DFT results

With r²SCAN, we obtain for B located at the Σ5 (001) twist grain boundary of fcc Rh (solute concentration at the boundary of 1 atom/0.72 nm²) (remark: not checked against measurements) a segregation energy of the interstitial solute to the free surface, referenced to an interstitial site in bulk Rh, most favourable site on either fracture surface (negative favours segregation) of -1.26 eV.